DFT results

| compound | system | functional | O–Si separation averaged over 2 neighbours of the defect's oxygen atom (64-site supercell, single-k-point sampling) [Å] | N–Si separation averaged over 3 neighbours of the defect's nitrogen atom (64-site supercell, single-k-point sampling) [Å] |
|---|---|---|---|---|
| diamond cubic silicon | N_Si–O_i pair, q = 0, point group C1 | RPBE at r2SCAN's lattice | 1.646 | 1.837 |